{"formula": "beta-carborundum", "case": "Pt_Si, 3C polytype, charge -1, spin 3/2, about Td symmetry, nucleus: Pt with 4 C at 2.07 Å, part of the defect and with the most spin", "xc": "HSE", "remark": "transition-metal guests' couplings missed their lab check; much of the isotropic part may be the PAW potential's error; the orbital term is left out, and may be large", "isotropic hfcc for ¹⁹⁵Pt [MHz]": -496}